Computed values

SiO2(101) surface (α-cristobalite) bearing 4.9 OH/nm² as single silanols, reaction Mo(CO)6 → Mo(CO)5* + CO (neutral ligand's displacement), 1.63 nm² cell; transition-state theory on r2SCAN+rVV10 (remark: not checked against measurements); log10 of the reaction rate per free site in s⁻¹ from the gas at 1 Torr and 100 °C -10.1; log10 of the reaction rate per free site in s⁻¹ from the gas at 1 Torr and 200 °C -7.7; log10 of the reaction rate per free site in s⁻¹ from the gas at 1 Torr and 300 °C -6.2; log10 of the reaction rate per free site in s⁻¹ from the gas at 1 Torr and 400 °C -5.1; log k (base 10, s⁻¹) referenced to the adsorbed state, T = 100 °C -4.8; log k (base 10, s⁻¹) referenced to the adsorbed state, T = 200 °C -1.1
hydrogen-passivated silicon (001) 2×1 surface having SB steps without rebonded edge atoms, reaction Si3H8(g) + H* → Si2H5* + SiH4(g) (exchange with a surface group; the molecule's Si atom gives one of its own H atoms to the leaving group, and takes the surface's) at a surface Si atom at a step's edge, 4.73 nm² cell; transition-state theory on ωB97M-V//r2SCAN+rVV10 with a CCSD(T) cluster correction (remark: not checked against measurements); log10 of the reaction rate per free site in s⁻¹ from the gas at 1 Torr and 400 °C -8.6; log10 of the reaction rate per free site in s⁻¹ from the gas at 1 Torr and 600 °C -6.2; log10 of the reaction rate per free site in s⁻¹ from the gas at 1 Torr and 800 °C -4.7; log10 of the reaction rate per free site in s⁻¹ from the gas at 1 Torr and 1000 °C -3.7; log k (base 10, s⁻¹) referenced to the adsorbed state, T = 400 °C -0.7; log k (base 10, s⁻¹) referenced to the adsorbed state, T = 600 °C 2.3
(001)-oriented silicon with a chemisorbed hydrogen adlayer (2×1 reconstruction), reaction SiH3CH3(g) + H* → SiH2CH3* + H2(g) (exchange with a surface group; the two bonds swap partners) at a surface Ge atom next to Ge, 2.36 nm² cell; transition-state theory on RPBE//r2SCAN+rVV10 (remark: not checked against measurements); log10 of the reaction rate per free site (s⁻¹) from the gas phase at 1 Torr and 400 °C -13.3; log10 of the reaction rate per free site (s⁻¹) from the gas phase at 1 Torr and 600 °C -9.4; log10 of the reaction rate per free site (s⁻¹) from the gas phase at 1 Torr and 800 °C -6.9; log10 of the reaction rate per free site (s⁻¹) from the gas phase at 1 Torr and 1000 °C -5.2